r²SCAN run on GaMgAs (001) surface in C2, 7.5-Å-thick slab finished: mean distance to the nearest neighbour = 2.566 Å, distance between the film's outermost nuclei = 4.520 Å, shortest distance between two atoms = 2.557 Å
r²SCAN run on Hf6CN5 (010) surface in Cmmm, 20.4-Å-thick slab finished: mean distance to the nearest neighbour = 2.231 Å, distance between the film's outermost nuclei = 18.33 Å, shortest distance between two atoms = 2.113 Å
GGA-PBEsol run on AuScBaS3 (110) surface in Cmcm, 11.3-Å-thick slab finished: mean distance to the nearest neighbour = 2.527 Å, distance between the film's outermost nuclei = 11.11 Å, shortest distance between two atoms = 2.309 Å
r²SCAN run on Cu8AgPt3 (001) surface in C2/m, 19.2-Å-thick slab finished: mean distance to the nearest neighbour = 2.569 Å